Hf_Mo in β-Ge2Mo (on 1 of 16 sublattice sites) was studied in r2SCAN+SOC, where its electronic density of states near the Fermi level (within about 0.4 eV) equals 0.262 states/eV per atom.
Within r2SCAN, Zr_Bi^0 in Bi2RuZr6 (space group P31m, no. 157) (27-atom supercell) is found to have an electronic density of states near the Fermi level (within about 0.4 eV) of 0.925 states/eV per atom.
Within PBEsol, SSe4Sn6 (space group C2, no. 5) is found to have an electronic density of states near the Fermi level (within about 0.4 eV) of 0.335 states/eV per atom.
Within r2SCAN, N_i^0 in Ag14GaGe (space group Amm2, no. 38) (32-atom supercell) is found to have an electronic density of states near the Fermi level (within about 0.4 eV) of 0.261 states/eV per atom.
Within r2SCAN, Sn_Sb in Ga2Hf5Sb (space group Fmmm, no. 69) (on 1 of 4 sublattice sites) is found to have an electronic density of states near the Fermi level (within about 0.4 eV) of 0.925 states/eV per atom.
K_Ba in Ba3Nb4O12 (space group Im-3m, no. 229) (on 1 of 6 sublattice sites) was studied in HSE06, where its electronic density of states near the Fermi level (within about 0.4 eV) equals 0.141 states/eV per atom.
Within PBEsol, P_C (next to 3 Mo and 3 Ta) in C3Mo5N4Ta2 (space group P-6m2, no. 187) (16.7% P doping) is found to have an electronic density of states near the Fermi level (within about 0.4 eV) of 0.440 states/eV per atom.
Ga_Ni^0 in Ga5NiU (space group P4/mmm, no. 123) (28-atom supercell) was studied in PBEsol (remark: not the ground state), where its electronic density of states near the Fermi level (within about 0.4 eV) equals 0.986 states/eV per atom, its spin polarisation of the electronic states near the Fermi level equals 40.91 % and its largest local magnetic moment (spin contribution) equals 1.454 μ_B.
Zr2Ru3NiSi3 (space group Amm2) was studied in LDA, where its electronic density of states near the Fermi level (within about 0.4 eV) equals 0.623 states/eV per atom.
Within mBEEF, Te substituting for V in 1T-VS2 (space group P-3m1) (11.1% Te) is found to have an electronic density of states near the Fermi level (within about 0.4 eV) of 0.352 states/eV per atom, a spin polarisation of the electronic states near the Fermi level of 68.68 %, a net spin magnetization integrated over the cell of 8.788 μ_B and a largest local magnetic moment (spin contribution) of 1.424 μ_B.
A neutral Ga-on-Mg antisite (next to 8 Au, 2 Ga and 4 Mg) in Mg5Au6Ga (space group C2/m) (24-atom cell) was studied in HSE06 (remark: doubtful), where its electronic density of states near the Fermi level (within about 0.4 eV) equals 0.265 states/eV per atom.
Within vdW-DF2, Ag_Ga in Ga4Mn (space group Im-3m, no. 229) (on 1 of 32 sublattice sites) is found to have an electronic density of states near the Fermi level (within about 0.4 eV) of 0.383 states/eV per atom, a net spin magnetization integrated over the cell of 0.000 μ_B and a largest local magnetic moment (spin contribution) of 0.779 μ_B.
Within HSE06, O_N (site 2 of 4) in CHf2N4Ti3 (space group I4mm, no. 107) (on 1 of 20 sublattice sites) is found to have an electronic density of states near the Fermi level (within about 0.4 eV) of 0.300 states/eV per atom.
AsSe5Zr4 (space group C2/m, no. 12) was studied in r2SCAN+D3(BJ)-ATM, where its electronic density of states near the Fermi level (within about 0.4 eV) equals 0.378 states/eV per atom.
N_i^0 in AuCa2Pt (space group Fm-3m, no. 225) (32-atom supercell) was studied in HSE06, where its electronic density of states near the Fermi level (within about 0.4 eV) equals 0.330 states/eV per atom.
Within MS-PBEl, Hf_Zr (site 2 of 3) in As2Sb2TiZr3 (space group P3m1, no. 156) (on 1 of 12 sublattice sites) is found to have an electronic density of states near the Fermi level (within about 0.4 eV) of 0.345 states/eV per atom.
BiIn (space group P-6m2, no. 187) was studied in r2SCAN (remark: doubtful: the cells may differ in a second way, such as a distortion that only some of them made, so their differences needn't come from the stated change), where its electronic density of states near the Fermi level (within about 0.4 eV) equals 0.509 states/eV per atom.
Within r2SCAN, V_Rh^0 in AsRhZr (space group P31m, no. 157) (27-atom supercell) is found to have an electronic density of states near the Fermi level (within about 0.4 eV) of 0.481 states/eV per atom.
PdSi (space group P4/nmm) was studied in r2SCAN, where its electronic density of states near the Fermi level (within about 0.4 eV) equals 0.247 states/eV per atom.
Within r2SCAN-L, Hf_Ti in Al5RuTi (space group P4/mmm, no. 123) (on 1 of 4 sublattice sites) is found to have an electronic density of states near the Fermi level (within about 0.4 eV) of 0.408 states/eV per atom.
AgAuCr2Pd4 (space group I4/mmm, no. 139) was studied in HISS (remark: doubtful: the cells may be in different spin or electronic states, so their differences needn't come from the stated change), where its electronic density of states near the Fermi level (within about 0.4 eV) equals 0.251 states/eV per atom, its spin polarisation of the electronic states near the Fermi level equals 9.16 %, its largest local magnetic moment (spin contribution) equals 3.765 μ_B and its mixing enthalpy with respect to P4/mmm CrPd2Au and P4/mmm CrPd2Ag equals -53.91 meV atom⁻¹.
W_Nb in B3Nb (space group C2/c, no. 15) (25% W doping) was studied in PBEsol, where its electronic density of states near the Fermi level (within about 0.4 eV) equals 0.253 states/eV per atom.
Within PBEsol, a neutral Sr vacancy in SrPd2Ga3 (space group P6/mmm) (36-atom cell) is found to have an electronic density of states near the Fermi level (within about 0.4 eV) of 0.497 states/eV per atom.
Within r2SCAN, P_S (4-fold site) in SSn (space group Amm2, no. 38) (on 1 of 12 sublattice sites) is found to have an electronic density of states near the Fermi level (within about 0.4 eV) of 0.211 states/eV per atom.